- Ca2PbF6 in P-6: r2SCAN shear modulus 39 GPa, Young's modulus 102 GPa
- BaHfN2 in P21/c: r2SCAN+rVV10 shear modulus 23 GPa, Young's modulus 61 GPa
- YbBe2N2 in I4/mcm: r2SCAN shear modulus 66 GPa, Young's modulus 170 GPa
- Ta5CN4 in P63/mmc: r2SCAN shear modulus 237 GPa, Young's modulus 580 GPa
- ordered In1.5Al0.5O3 in Ia-3: r2SCAN shear modulus 79 GPa, Young's modulus 208 GPa
- Ru3PdAl4 in Pmmm: r2SCAN shear modulus 118 GPa, Young's modulus 298 GPa
- half-Heusler ErNiSb in F-43m: r2SCAN+rVV10 shear modulus 69 GPa, Young's modulus 170 GPa
- Rb2SnF4 in Pnma: r2SCAN shear modulus 13 GPa, Young's modulus 32 GPa